r²SCAN run on Rh2ZnGe (space group P4/mmm) finished: formation energy from the elements = -0.49 eV/atom